Computed values

Within HISS, cobalt platinum nickel silicide (CoPtNi2Si4) [#38] (Amm2 configuration, 60% heteroatomic pairs) (remark: doubtful: it includes the strain energy of another functional's geometry) is found to have a relative energy vs. the I4mm ordering with 100% heteroatomic pairs of 0.472 meV/atom.